Computed values

Within r²SCAN+rVV10, Pbcm CaNb2O4(010) on P63/mmc tungsten diselenide (0001) is found to have a work of separation of 0.730 J/m², a shortest distance across of 2.93 Å and an interface dipole of -1.65 eV. Within HSE06 + spin-orbit coupling, a CdMgSe (Cd content 18.75%)/Hg0.4375Cd0.5625S0.9375Te0.0625 heterostructure on InP(001) is found to have an electron barrier from the first layer into the second of -1.39 eV, a hole barrier from the first layer into the second of -0.564 eV, a calculated first layer's gap of 3.01 eV and a calculated second layer's gap of 1.06 eV. Cmcm zirconium disilicide (021) on R-3m bismuth selenide (0001) was studied in r²SCAN+rVV10 (remark: this method failed a lab check: work of separation), where its work of separation equals 0.435 J/m². P63/mmc AlTi4N3(0001) on Imma zinc orthostannate (011) [spinel (111)], coincidence cell 2 was studied in r²SCAN+rVV10 (remark: this method failed a lab check: work of separation), where its work of separation equals 4.81 J/m². Amm2 BaTiO3(010) on F-43m GaAs(110) was studied in r²SCAN+rVV10, where its work of separation equals 1.14 J/m², its shortest distance across equals 1.97 Å and its interface dipole equals -1.69 eV. Within r²SCAN+rVV10 with HSE06 band edges, P-4m2 InGaSb2(100) [zincblende (110)] deposited on F-43m indium antimonide (110) is found to have a valence offset (film less substrate) of 0.0533 eV and a conduction offset (film less substrate) of 0.0771 eV. Ccce AuSn4(010) on Pm-3m NdHg(111) was studied in r²SCAN+rVV10, where its work of separation equals 2.04 J/m², its shortest distance across equals 2.91 Å and its contact potential equals 1.59 eV. Fddd scandium(III) selenide (001) deposited on Fm-3m sodium iodide (110) was studied in r²SCAN+rVV10 with HSE06 band edges, where its valence offset (film less substrate) equals 1.01 eV and its conduction offset (film less substrate) equals -2.21 eV.